Computed values

An O atom (bonded to 1 Ga and 2 Zn; 3.39 Å from the defect) at an O vacancy holding two H (charge +2; as one H on metal and a hydroxyl; the missing O was bonded to 1 Ga and 3 Zn; nearest metals Zn at 1.8 Å, Zn at 1.9 Å, Zn at 2.7 Å, Ga at 3.1 Å and In at 3.4 Å) in amorphous InGaZnO4 was studied in HSE06 on r²SCAN geometries (remark: such values missed their lab check; a learned potential made the glass), where its quadrupole coupling C_Q of ¹⁷O equals 3.86 MHz.